First-principles data

| Formula | Symmetry | Case | Method | Remark | Result |
|---|---|---|---|---|---|
| Co$_2$Ge$_2$Zn | P$\bar{3}$m1 | in the unit cell of Co$_2$SiGe$_2$ | SevenNet-l3i5 (machine-learned potential) | - | min. optical phonon freq. at Γ (imag. as negative) 140.6 cm-1 |
| GeHf$_3$O$_8$ | I$\bar{4}$2m | - | PET-OMAD-S (machine-learned potential) | - | min. optical phonon freq. at Γ (imag. as negative) 77.83 cm-1 |
| LuGaTe3 | Cmc21 | - | PET-OMat-S+D3(BJ) (machine-learned potential) | - | min. optical phonon freq. at Γ (imag. as negative) 27.95 cm-1 |
| ScTiMn4 | F-43m | - | PET-OMat-S (machine-learned potential) | - | min. optical phonon freq. at Γ (imag. as negative) 166.2 cm-1 |
| YRuCu | Imma | -2% biaxial strain in the (001) plane | r2SCAN | - | min. optical phonon freq. at Γ (imag. as negative) 117.5 cm-1 |
| Ga2AlN2Sb | P3m1 | - | PBEsol | - | min. optical phonon freq. at Γ (imag. as negative) 34.48 cm-1 |
| BaSeWO6 | P3 | - | PET-OMAD-S+D3(BJ) (machine-learned potential) | - | min. optical phonon freq. at Γ (imag. as negative) 72.26 cm-1 |
| HfN$_3$TiV | P3m1 | +1.6% equibiaxial strain in (0001), other strain components zero | PBEsol | - | min. optical phonon freq. at Γ (imag. as negative) 130.9 cm-1 |
| F$_6$FrPt | R$\bar{3}$m | +2% equibiaxial strain in (0001), other strain components zero | PBEsol | - | min. optical phonon freq. at Γ (imag. as negative) 33.33 cm-1 |
| WFe3Si2 | P4/mmm | -0.75% uniaxial strain along [100] | r2SCAN | - | min. optical phonon freq. at Γ (imag. as negative) 131.2 cm-1 |
| MgInBr2Cl | P4/mmm | +3% uniaxial strain along [110], other dimensions held | SevenNet-0 (machine-learned potential) | - | min. optical phonon freq. at Γ (imag. as negative) -50.62 cm-1 |
| Ag$_2$S$_2$Se$_2$SiZn | Fmm2 | in the unit cell of Ag$_2$CdSiS$_2$Se$_2$ | PET-OMAD-S (machine-learned potential) | - | min. optical phonon freq. at Γ (imag. as negative) 43.20 cm-1 |
| BiLa$_3$O$_{12}$Sc$_4$ | P1 | +2% equibiaxial strain in (001), other strain components zero | PBEsol | - | min. optical phonon freq. at Γ (imag. as negative) 52.34 cm-1; average ε$_∞$ 5.270; n$_{avg}$ (long-wavelength limit, mean over directions) 2.296 |
| RbNaHgF6 | P312 | on the lattice of CsNaHgF6 | r2SCAN | - | min. optical phonon freq. at Γ (imag. as negative) -123.6 cm-1 |
| Br$_2$ILa | Cmc2$_1$ | +1% [100] uniaxial strain | CHGNet 0.3.0+D3(BJ) (machine-learned potential) | doubtful: it relaxed to a cell whose proportions differ from the given one's by over 8% | min. optical phonon freq. at Γ (imag. as negative) 32.20 cm-1 |
| Ba$_2$CuO$_6$Se | Fm$\bar{3}$m | - | PBEsol | - | min. optical phonon freq. at Γ (imag. as negative) 73.28 cm-1 |